{"compound": "Rh(acac)2 adsorbed on Al/Rh-terminated RhAl(110)", "system": "acac: acetylacetonate", "method": "rev-vdW-DF2", "shortest Rh–Al bond length between adsorbate and surface [Å]": 2.38, "shortest bond between an Rh atom of the adsorbate and an Rh atom of the surface [Å]": 2.99, "shortest C–Rh bond length between adsorbate and surface [Å]": 2.26, "shortest O–Al bond length between adsorbate and surface [Å]": 1.86, "shortest C–Al bond length between adsorbate and surface [Å]": 2.54, "shortest O–Rh bond length between adsorbate and surface [Å]": 2.23}
{"compound": "TiN(100) (clean surface)", "system": "bis(ethylcyclopentadienyl)ruthenium adsorbed on a full inhibitor layer of acetic acid (bound by AcOH → C2H3O2* + ½ H2; 5.6 per nm²), less one molecule per cell,, surface cell area 1.78 nm²", "method": "rev-vdW-DF2//r²SCAN+rVV10", "remark": "not checked against measurements; its electronic state is in doubt", "E_ads of the molecule (negative = bound) [eV]": -1.05}
{"compound": "gas-phase ligand exchange between HfCl4 and Al(N(CH3)2)3 to form Hf(N(CH3)2)Cl3 and Al(N(CH3)2)2Cl", "method": "PW6B95-D3(BJ)//ωB97X-D3(BJ)", "remark": "not checked against measurements", "298 K reaction enthalpy [kJ mol⁻¹]": -18.0}
{"compound": "gaseous NEtMe2⁺", "system": "doublet, cation of: ethyldimethylamine", "method": "ωB97X-D3(BJ)", "energy of zero-point vibrations [eV]": 4.047}
{"compound": "EtOH adsorbed on fluorinated β-Ga2O3(010), with 2.9 terminal F and 8.7 bridging F per nm²", "system": "coverage 0.73 per nm², intact", "method": "HSE06-D3//r²SCAN+rVV10", "remark": "not checked against measurements; the surface is metastable, as it has a lower form", "E_ads (negative for stable adsorption) [eV]": -1.81}
{"compound": "pair of neutral Zn and Mo atoms in vacuum", "system": "lowest electronic state found, head-on collision, vs. center-of-mass energy", "method": "scalar-relativistic LDA", "remark": "not checked against measurements", "classical turning point at 1 eV [Å]": 2.029, "classical turning point at 3 eV [Å]": 1.858, "classical turning point at 10 eV [Å]": 1.596, "classical turning point at 30 eV [Å]": 1.335, "classical turning point at 100 eV [Å]": 1.059, "classical turning point at 300 eV [Å]": 0.823}
{"compound": "hcp Ru(0001) / 7.1 Cl atoms per nm² / fcc Rh(111) junction", "system": "bottom-up layer order, up to 0.3% applied strain, close-packed rows parallel", "method": "RPBE", "remark": "the same calculation in r2SCAN missed its lab check; an idealized interface", "minimum work of separation [J/m²]": 0.62}
{"compound": "reaction Al(acac)(CH3)* → Al(acac)* + CH3* on Al/Ni-terminated NiAl(110)", "system": "acac: acetylacetonate", "method": "rev-vdW-DF2", "Al-C bond length in the transition state (breaking bond) [Å]": 3.01, "ν_imag of the transition state (magnitude, slab frozen) [cm^-1]": 26, "q_Bader(ads) at the TS [e]": 0.14, "change in forward activation energy on including zero-point energy [eV]": -0.02}
{"compound": "amorphous ternary oxide containing gallium and zinc in a mole ratio of 5 to 1", "system": "Zn atom (bonded to 4 O; 3.48 Å from the defect) at an O vacancy holding one H (charge -1; as H on metal; the missing O was bonded to 3 Ga; nearest metals Ga at 1.5 Å, Ga at 1.7 Å, Ga at 2.1 Å, Ga at 3.2 Å and Ga at 3.4 Å)", "method": "HSE06 on r²SCAN geometries", "remark": "such values missed their lab check; a learned potential made the glass; metals trap two of the electrons, and in HSE06 such forms are almost never as stable as charge +1", "⁶⁷Zn NMR quadrupolar coupling parameter C_Q [MHz]": 18.6}
{"compound": "gas-phase dissociative electron attachment e⁻ + pyrrolidine → NC4H8⁻ + H", "method": "ωB97M-V//ωB97X-D3(BJ)", "remark": "not checked against measurements", "Eth (thermochemical, 0 K) [eV]": 3.33}
{"compound": "monoclinic HfO2", "system": "In substitutional on Hf (In_Hf), direction-averaged, q = -1, n_def = 1e20 cm⁻³, carrier-phonon scattering not included", "method": "HSE06 (partly with r²SCAN force constants) + T-matrix and Boltzmann transport", "remark": "the same calculation in r2SCAN missed its lab check on dopants that give free carriers; the defect's scattering is probably a little low; the host's anharmonic force constants fit less well than usual", "κph at T = 200 K [W/mK]": 19.8, "κph at T = 400 K [W/mK]": 9.18, "κph at T = 600 K [W/mK]": 6.19}
{"compound": "pair of neutral Se and Hf atoms in vacuum", "system": "lowest-lying state found, measured from the free-atom dissociation limit", "method": "scalar-relativistic MP2", "remark": "not checked against measurements; lacks spin-orbit coupling, which matters here; less sure, as one determinant describes the pair poorly", "energy relative to the separated atoms at R = 1.2 Å [eV]": 78.49}
{"compound": "reaction Al(acac)(CH3)2* → Al(CH3)2* + acac* on Al-terminated θ-CuAl2(001)", "system": "acac: acetylacetonate", "method": "optB88-vdW//rev-vdW-DF2", "remark": "this method puts whole depositions too far uphill; the surface itself rearranges", "reaction energy E_rxn, non-interacting separate adsorbates [eV]": 0.68}
{"compound": "gas-phase dissociation WCl5(NHMe2) → WCl5 + HNMe2", "method": "ωB97M-V//ωB97X-D3(BJ)", "remark": "not checked against measurements", "bond cleavage energy at 0 K [eV]": 1.37}
{"compound": "an isolated pair of neutral Ge and I atoms", "system": "lowest electronic state found", "method": "scalar-relativistic r²SCAN", "HOMO energy at 0.3 Å [eV]": -2.45, "HOMO energy at 0.35 Å [eV]": -1.64, "HOMO energy at 0.4 Å [eV]": -1.03, "HOMO energy at 0.45 Å [eV]": -2.95, "HOMO energy at 0.5 Å [eV]": -3.85, "HOMO energy at 0.6 Å [eV]": -3.08}
{"compound": "zinc blende Ga0.75Sc0.25N with B on 2.08% of the cation sites", "system": "stress-free, one quasi-random Ga35Sc12BN48 cell", "method": "r²SCAN+rVV10", "remark": "not checked against measurements", "lattice parameter a [Å]": 4.564}